Calculated properties

We ran r2SCAN on r2SCAN+rVV10 geometries on a free-standing (011) film of 8 cation layers cut from polar orthorhombic (Pca21) HfO2 (polar axis c, with 3 H2O taken up on each face per 37 Å² cell) (remark: the same calculation in r2SCAN+rVV10 missed its lab check; includes the effect of the field from its faces' net charge; rough, as the bare film leaves this phase) and found that its ΔE_ads per H2O vs. the bare slab (exothermic if negative) is -1.153 eV.
When a substrate-free ZrO2 film with a thickness of 12 cation layers, cut parallel to the (001) plane of the polar Pca21 crystal (polarization along c, 1 OH⁻ adsorbed on the positive surface and 1 H⁺ on the negative surface per 27 Å² cell) is calculated with r2SCAN on r2SCAN+rVV10 geometries (remark: not checked against measurements; rough, as the bare film leaves this phase), the reaction energy relative to the bare film per pair of charges added to the surfaces, with uptake of H2O (negative if favorable) is -1.652 eV.
We ran PBEsol on r2SCAN+rVV10 geometries on a substrate-free Hf0.5Zr0.5O2 film with a thickness of 8 cation layers, cut parallel to the (011) plane of the polar Pca21 crystal (polar c axis, alternating Hf and Zr planes, 1 O per 37 Å² cell on each surface replaced by 2 F apiece, surfaces labeled by the as-cut polarization) (remark: not checked against measurements; the film left that phase as it relaxed, and what it became depends on the search; rough, as the bare film leaves this phase) and found that its reaction energy relative to the bare film per O replaced by 2 F, consuming HF and releasing H2O (negative if favorable) is -1.971 eV.